cubic CoAl (space group Pm-3m, No. 221), under uniaxial compression along [100], all other stress components relaxed / DFT (r2SCAN) (remark: run without spin, though a magnetic state lies lower at the highest stress; past the first instability in r2SCAN) / shortest Co-Co distance (among the unstrained crystal's neighbours, at the highest stress) 1.97 Å / longest Co-Co distance (among the unstrained crystal's neighbours, at the highest stress) 3.28 Å / shortest Al-Al distance (among the unstrained crystal's neighbours, at the highest stress) 1.97 Å / longest Al-Al distance (among the unstrained crystal's neighbours, at the highest stress) 3.28 Å / shortest Co-Al distance (among the unstrained crystal's neighbours, at the highest stress) 2.52 Å / longest Co-Al distance (among the unstrained crystal's neighbours, at the highest stress) 2.52 Å